Simulation summary

Crystal & Symmetry & Case & Method & Remark & Result \\
\hline
Ag2Al2Cu (10-11) surface & No. 166 & slab thickness = 7.4 Å & LDA & doubtful: it includes the strain energy of another functional's geometry & surface formation energy 1.31 J/m² \\
Zr2In & Cmcm & - & MACE-MPA-0 (machine-learned potential) & - & elastic stiffness c44 47.47 GPa; ν (Hill average) 0.290; polycrystalline longitudinal sound velocity 4.681 km s⁻¹; isotropic aggregate VS 2.545 km s⁻¹; Debye temperature (elastic) 300.0 K \\
Hf2La2O5Se2 (101) surface & No. 139 & slab thickness = 8.0 Å & MACE-MPA-0 (machine-learned potential) & - & surface formation energy 0.87 J/m² \\
Ga3Al2P3Sb2 & Imm2 & - & HSE06 & - & formation energy from the elements -0.43 eV/atom \\
Ru3Ir2Co & P-3m1 & (10-10) surface, 9.2 Å film & BEEF-vdW & doubtful: it includes the strain energy of another functional's geometry & surface formation energy 2.79 J/m² \\
AgCu4In4Pd3 & No. 156 & - & PBEsol & - & theoretical bandgap 0.00 eV \\
Hf5Sb3 & No. 69 & neutral antimony vacancy (10-fold site), 32 atoms per supercell & r²SCAN & - & electronic density of states near the Fermi level (within about 0.4 eV) 0.606 states/eV per atom \\
AgAl6NiPt2 & No. 156 & - & HSE06 & - & theoretical bandgap 0.00 eV \\
CGe7 & No. 44 & neutral germanium vacancy (site 5 of 7), 32 atoms per supercell & LDA & - & theoretical E_LUMO − E_HOMO 0.000 eV \\
AlC2Ta3 & No. 194 & scandium dopant on a tantalum site (3-fold site), 1/24 substitution & r²SCAN & - & unit-cell edge length a 3.101 Å; c-axis length 19.14 Å; mean dopant–neighbour distance over the 3 closest atoms 2.225 Å; per-atom volume change ΔV/V0 0.587 % \\
HLaO & No. 166 & neutral hydrogen vacancy, 24 atoms per supercell & PBEsol & - & total magnetic moment per cell 1 Bohr magnetons; largest atomic spin magnetic moment 0.050 Bohr magnetons \\
Al4Ga4Se7Te & No. 156 & neutral gallium vacancy (site 4 of 4), pure-element reservoirs, 48-atom supercell & r2SCAN+D3(BJ) & - & E_f 1.60 eV \\